Calculated properties

crystal	space group	method	remark	result
KHTe	P1, triclinic	SevenNet-0 (machine-learned potential)	doubtful	Hill shear modulus 5.70 GPa; polycrystalline Young's modulus (Hill) 15.20 GPa; polycrystalline Poisson's ratio ν (Hill average) 0.334
SnCa3Se4	Pm-3m, cubic	PET-MAD-S 1.6 (machine-learned potential)	-	Hill shear modulus 32.63 GPa; polycrystalline Young's modulus (Hill) 81.41 GPa; highest Γ-point phonon frequency of the simulation cell 180.7 1/cm; alloy formation enthalpy from the Fm-3m parent compounds SnSe and CaSe 3.357 meV/atom; polycrystalline Poisson's ratio ν (Hill average) 0.247; aggregate compressional wave velocity V_P 4.730 km/s
In2YRbI6	R3, rhombohedral	PET-MAD-S 1.6 (machine-learned potential)	-	Hill shear modulus 1.89 GPa; polycrystalline Young's modulus (Hill) 5.32 GPa; C11 12.93 GPa; C12 11.51 GPa; C13 7.49 GPa; C33 11.10 GPa
BaMoF6	R-3	MACE-MPA-0 (machine-learned potential)	-	Hill shear modulus 13.44 GPa; polycrystalline Young's modulus (Hill) 34.21 GPa; C11 41.55 GPa; C12 10.07 GPa; C13 22.22 GPa; C33 34.25 GPa